DFT-r2SCAN run on Sr4Mg3 (I4/mmm), (001) surface finished: γ_surf = 0.4 J/m2
DFT-r2SCAN run on cubic ordered Hf0.25Ti0.75C(100) surface (Pm-3m) finished: γ_surf = 1.8 J/m2